Computed values

compound & space group & case & method & result \\
\hline
RbLiBr$_2$ & Immm & -0.75% uniaxial strain parallel to [100] & vdW-DF2 & energy relative to the unstrained cell 0.154 meV/atom; uniaxial stress, positive in tension -0.178 GPa \\
AlBP$_2$ & R3m & P = 4 GPa & mBEEF & volume 15.3 Å³ per atom \\